Simulation summary

When an F atom (bonded to 2 Hf of the surface) of reacted F2 (split into F (on N) and F (on Hf)) on aminated m-HfO₂(001) surface with bridging NH₂ and bridging OH coverages of 3.8 and 3.8 nm⁻², respectively (surface coverage 0.95 nm⁻²) is calculated with r²SCAN+rVV10 (remark: the surface is metastable, as it has a lower form; other products may be lower), the shortest bond length F-Hf (to the surface) is 2.14 Å, the longest bond length F-Hf (to the surface) is 2.16 Å and the height above the adsorbate-free surface's top heavy atom is -0.2 Å.